DFT results

Task: estimate the DD-RSH-CAM result for O vacancy in Lu3ScO6 [R-3] (site 18f at 0.03 0.21 0.4).
Answer: double donor level (+2/+1) above E_v 3.89 eV, double donor level (+2/+1) below E_c 3.42 eV, donor level (+1/0) above E_v 5.00 eV, donor level (+1/0) below E_c 2.32 eV, acceptor level (0/-1) above E_v 6.92 eV and acceptor level (0/-1) below E_c 0.40 eV

Task: estimate the r2SCAN+rVV10 with HSE06 band edges result for a fluorine dopant on a tellurium site in Ga₄GeSb₂Te [I-42m].
Answer: transition level (+1/-1) above E_v 0.41 eV, transition level (+1/-1) below E_c 0.50 eV, transition level (-1/-3) above E_v 0.86 eV and transition level (-1/-3) below E_c 0.05 eV

Q: What does HSE06 give for a lithium dopant on a cadmium site in Cd₂TeSe [I-42d]?
A: The acceptor level (0/-1) above E_v is 0.05 eV and the acceptor level (0/-1) below E_c is 1.42 eV.

Task: estimate the HSE06 result for a boron–hydrogen defect pair (B_C–Hᵢ) in diamond (carbon).
Answer: acceptor level (0/-1) above E_v 4.22 eV, acceptor level (0/-1) below E_c 1.09 eV, double acceptor level (-1/-2) above E_v 5.02 eV and double acceptor level (-1/-2) below E_c 0.28 eV

Q: What does r2SCAN with HSE06 band edges give for a lanthanum dopant on a calcium site in calcium tin oxide [Pnma] (remark: further charges may be stable)?
A: The donor level (+1/0) above E_v is 4.16 eV and the donor level (+1/0) below E_c is 0.02 eV.

Task: estimate the r2SCAN with HSE06 band edges result for an arsenic dopant on a selenium site in Tb₃ONSe₂ [C2/m] (Wyck. 4i, x/a = 0.37, y/b = 0, z/c = 0.53) (remark: further charges may be stable; 4f levels left out).
Answer: acceptor level (0/-1) above E_v 1.16 eV and acceptor level (0/-1) below E_c 1.77 eV

Task: estimate the r2SCAN with HSE06 band edges result for N on O's site in Sr5Ga6O14 [P21/c] (site 4e at 0.34 0.24 0.64).
Answer: triple donor level (+3/+2) above E_v 0.41 eV, triple donor level (+3/+2) below E_c 4.36 eV, acceptor level (0/-1) above E_v 2.58 eV and acceptor level (0/-1) below E_c 2.19 eV

Q: What does HSE06 give for a fluorine–nitrogen defect pair (F_O–N_O) in hafnium orthosilicate [I4₁/amd] (remark: the host may rearrange around F_O–N_O(-2))?
A: The transition level (0/-2) above E_v is 5.92 eV and the transition level (0/-2) below E_c is 1.32 eV.

Task: estimate the PBE0 result for a zinc–zirconium defect pair (Zn_Ga–Zr_Ga) in β-gallium(III) oxide [C2/m].
Answer: donor level (+1/0) above E_v 0.98 eV

Q: What does HSE06 give for a fluorine dopant on a tellurium site in MgCdTe₂ [P3m1] (Wyckoff position 1b at (1/3, 2/3, 0.12))?
A: The transition level (+1/-1) above E_v is 1.76 eV and the transition level (+1/-1) below E_c is 0.47 eV.

Q: What does HSE06 give for an oxygen vacancy defect in zinc silicate phase II (remark: further charges may be stable)?
A: The transition level (+2/0) above E_v is 2.90 eV and the transition level (+2/0) below E_c is 1.83 eV.

Q: What does HSE06 give for Hg on Cu's site in Cu2HgSiSe4 [Pmn21]?
A: The donor level (+1/0) above E_v is 1.05 eV and the donor level (+1/0) below E_c is 0.00 eV.

Q: What does DD-RSH-CAM give for Si on Al's site in InAl3P4 [P-43m]?
A: The donor level (+1/0) above E_v is 2.48 eV and the donor level (+1/0) below E_c is 0.08 eV.

Q: What does r2SCAN with HSE06 band edges give for Mg on Y's site in Y3CuSiS7 [P63] (remark: further charges may be stable)?
A: The acceptor level (0/-1) above E_v is 0.58 eV and the acceptor level (0/-1) below E_c is 2.17 eV.

Q: What does r2SCAN+rVV10 with HSE06 band edges give for a thulium dopant on a mercury site in HgGa₄As₄Se [R3m] (remark: 4f levels left out)?
A: The donor level (+1/0) above E_v is 0.98 eV and the donor level (+1/0) below E_c is 0.00 eV.

Q: What does HSE06 give for a germanium dopant on a boron site in Lu₃B₅O₁₂ [Pmna] (4h site at (0, 0.46, 0.15))?
A: The transition level (+1/-1) above E_v is 5.10 eV and the transition level (+1/-1) below E_c is 2.07 eV.